Simulation summary

Formula; Space group; Functional; States at the Fermi level [per eV per atom]
Ca3YZn4; No. 123; r2SCAN meta-GGA; 0.60
Zr2NiAl2; No. 15; r2SCAN meta-GGA; 0.87
DyPdPb; No. 189; r2SCAN meta-GGA; 0.29
NiRh2Pt; No. 119; r2SCAN meta-GGA; 1.23
Mg5Zr; P4/mmm; r2SCAN meta-GGA; 0.42
AgTaTe4; No. 2; r²SCAN+rVV10; 0.20
Pr2Co14Al3; No. 166; r2SCAN meta-GGA; 0.98
Sc3CuAu2; No. 123; r2SCAN meta-GGA; 0.60
Ca2AgIn; No. 225; r2SCAN meta-GGA; 0.59
La6OsPt2Cl3; C2/m; r²SCAN+rVV10; 0.64
La2Au3Zn2; No. 63; r2SCAN meta-GGA; 0.60
RhSi4As4; No. 1; r2SCAN meta-GGA; 0.32
Ca3LaIn4; No. 123; r2SCAN meta-GGA; 0.48
La3Mg7In4; C2/m; r2SCAN meta-GGA; 0.36
Hg2NbBr5; I4mm; r²SCAN+rVV10; 0.22
Sc8C3O4N; R-3m; r2SCAN meta-GGA; 0.13
ScVSi; Pnma; r2SCAN meta-GGA; 0.054
Ni2MnSi; No. 123; r2SCAN meta-GGA; 0.43
La21Fe8C12Bi7; No. 225; r2SCAN meta-GGA; 0.47
Ce5NiPb3; No. 193; r2SCAN meta-GGA; 0.74
Mg12PtIn3; P4/mmm; r2SCAN meta-GGA; 0.38
TiMnCo2Pt2Al2; P-4m2; r2SCAN meta-GGA; 0.26
BaLaAu4; No. 119; r2SCAN meta-GGA; 0.54
Mg2TiNbN4; No. 10; r2SCAN meta-GGA; 0.25
Zr2MoAl; No. 123; r2SCAN meta-GGA; 0.57
Ag2Te2Se3; No. 2; r²SCAN+rVV10; 0.34
SrIr3; R-3m; r2SCAN meta-GGA; 0.98
La11Rh4Ga9; Cmmm; r2SCAN meta-GGA; 0.71
Hf2PdPt5; Pbam; r2SCAN meta-GGA; 0.059
CuMnNbS4; No. 74; r2SCAN meta-GGA; 0.36
Nb5In; No. 123; r2SCAN meta-GGA; 0.74
V7W2Mo2; C2/m; r2SCAN meta-GGA; 0.97